Computed values

Calculations on platinum mercury fluoride (PtHgF6) in R-3 with WC (remark: without LO-TO splitting) yield a top zone-centre optical mode of 588 cm^-1.
Calculations on Na2ThAs2 in P-3m1 (on the lattice of Na2ThP2) with hybrid DFT (HSE06) yield an elastic stiffness c33 of 91.41 GPa, an elastic stiffness c44 of 30.93 GPa, a Hill-averaged Poisson ratio of 0.289, a v_L (polycrystal) of 4.341 km s⁻¹, a transverse sound velocity v_t of the polycrystalline aggregate of 2.365 km s⁻¹ and a Debye temperature from elastic constants of 270.6 K.
With SCAN+rVV10, we obtain for manganese magnesium germanide (MnMgGe) in I4mm a theoretical band gap E_g of 0.00 eV.
Calculations on Ti5WMn4 in P4/mmm (at 4 GPa) with DFT (r2SCAN) yield a lattice constant a of 2.954 Å, a unit-cell parameter c of 15.28 Å, a ρ_calc of 8.011 g cm⁻³ and a mean NN distance of 2.551 Å.
Calculations on CdO (cadmium(II) oxide) in P6_3/mmc with DFT (r2SCAN) yield a reflectance R at λ = 589 nm of 18.27 %, a real part of the complex refractive index at 589 nm of 2.361, an imaginary refractive index (589 nm) of 0.510, a real part of the complex refractive index at 193 nm of 1.994 and an imaginary refractive index (193 nm) of 0.633. In experiments on CdO (NaCl type, Fm-3m), the refractive index is 2.49 (average over various wavelengths).
Calculations on C6H8N10O10 in P-1 (+1% biaxial strain in the (001) plane, other dimensions held) with MS0 yield a theoretical band gap E_g of 2.75 eV.
With rVV10, we obtain for C8H8Br4 in P2_1/c (at 1 GPa) a softest optical mode frequency at q = 0 (negative if unstable) of 33.41 cm^-1.
Calculations on Ag3Cu3Ga2 intermetallic in Pmmm (on the lattice of Pd3Cu3Ga2) with DFT (r2SCAN) yield a mean NN distance of 2.594 Å and an average Ag-site bond length (12 nearest neighbors) of 2.682 Å.
With DFT (PBEsol), we obtain for CsRbK2Sr4Bi4 in I4mm (+1.6% biaxial strain in the (001) plane) a harmonic average of the effective mass of holes over crystal directions of 0.658 m_0, a median optical transition energy of 2.804 eV, an elastic strain energy of 1.372 meV per atom and a mean in-plane stress (negative in compression) of 0.307 GPa.
With DFT (r2SCAN), we obtain for Pd5Sn intermetallic in Pmmn a ρ_calc of 11.54 g cm⁻³, a mean NN distance of 2.770 Å, a lattice constant a of 4.040 Å, a b-axis length of 8.317 Å, a unit-cell parameter c of 5.573 Å and an average Sn-site bond length (12 nearest neighbors) of 2.807 Å.
Calculations on Hf2TiMo3C2 in P3m1 with DFT (PBEsol) yield an atomic volume of 14.6 A^3/atom.
Calculations on potassium tin lead bromide (K4SnPb3Br12) in I4/m with MACE-MPA-0+D3(BJ) (machine-learned potential) yield a ΔE_f of -1.48 eV/atom.
With hybrid DFT (HSE06), we obtain for PdS2Br6 in P-1 (at 4 GPa) a theoretical band gap E_g of 1.63 eV.
Calculations on AuGaSSe in P3m1 with r2SCAN+D3(BJ) yield an elastic stiffness c13 of 22.92 GPa, an elastic stiffness c33 of 57.78 GPa, an elastic stiffness c44 of 3.95 GPa and a Hill-averaged Poisson ratio of 0.346.
Calculations on Ru5Al2 intermetallic in R-3m with DFT (LDA) yield a density of states within about 0.2 eV of the Fermi energy of 1.134 states/eV per atom, a spin polarization near the Fermi level of 5.79 % and a maximum site-projected spin moment of 0.736 μB.
With DFT (r2SCAN), we obtain for zinc hafnium zirconium nitride (Zn2HfZrN4) in P2/m (remark: doubtful) a harmonic average of the effective mass of holes over crystal directions of 0.603 m_0.
With hybrid DFT (HSE06), we obtain for copper indium gallium oxide (Cu2InGaO4) in R-3m a ΔE_f of -1.27 eV/atom.
With PET-OMat-S (machine-learned potential), we obtain for Ta2Co2Al intermetallic in P4/mbm (+3% biaxial strain in the (001) plane) an elastic strain energy of 21.32 meV per atom and a mean in-plane stress (negative in compression) of 7.529 GPa.
With B3LYP+SOC, we obtain for Ga6AlPSb6 in Imm2 (-3% biaxial strain in the (001) plane, other dimensions held) a theoretical smallest valence-to-conduction band gap at the same k-point of 1.338 eV.
With DFT (LDA), we obtain for CuCr4AlSe8 in F-43m (-1% uniaxial strain along [110]) a theoretical band gap E_g of 0.00 eV.
Calculations on BaAl4O7 in C2/c with DD-r2SCANH yield a theoretical smallest valence-to-conduction band gap at the same k-point of 7.356 eV.
Calculations on Pd5AuAgIn5 intermetallic in Cm (-0.5% biaxial strain in the (100) plane) with WC yield a density of states within about 0.4 eV of the Fermi energy of 0.377 states/eV per atom.
With DFT (r2SCAN), we obtain for Hf3C2N in P-3m1 a density of states within about 0.2 eV of the Fermi energy of 0.148 states/eV per atom, a Hill-averaged shear modulus G_H of 201.9 GPa, a polycrystalline Young's modulus (Hill) of 479.6 GPa, an elastic stiffness c11 of 528.2 GPa, an elastic stiffness c12 of 121.6 GPa and an elastic stiffness c13 of 121.9 GPa.
With DFT (PBEsol), we obtain for monoclinic copper germanium sulfide in Cc a harmonic average of the effective mass of holes over crystal directions of 0.282 m_0.
Calculations on CoNiInSb in Pmn21 with DFT (r2SCAN) (remark: doubtful: it includes the strain energy of another functional's geometry) yield a ΔE_f of 0.01 eV/atom.
With optPBE-vdW, we obtain for MnCo4In5 intermetallic in P4/mmm (remark: doubtful: it includes the strain energy of another functional's geometry) a ΔE_f of 0.21 eV/atom.
Calculations on CoRuFe16 intermetallic in C2/m with DFT (PBEsol) yield an average Fe-site bond length (12 nearest neighbors) of 2.423 Å.
With DFT (PBEsol), we obtain for cubic YOH in F-43m a ΔE_f of -2.39 eV/atom.
With PET-MAD-S 1.6+D3(BJ) (machine-learned potential), we obtain for Mg2CdZnTe4 in I-42m (+2% biaxial strain in the (001) plane) an elastic strain energy of 3.034 meV per atom and a mean in-plane stress (negative in compression) of 0.750 GPa.
Calculations on TaLi5Zn4 intermetallic in P4/mmm with hybrid DFT (HSE06) (remark: doubtful) yield a density of states within about 0.2 eV of the Fermi energy of 0.403 states/eV per atom.
Calculations on CrNi2 intermetallic in Pnma with DFT (r2SCAN) yield an atomic volume of 10.6 A^3/atom.
Calculations on rubidium chromium vanadium chloride (RbCrVCl6) in P-31m with DFT (r2SCAN) yield a maximum site-projected spin moment of 3.342 μB and an energy per atom referenced to the P312 atomic arrangement of 33.59 meV per atom.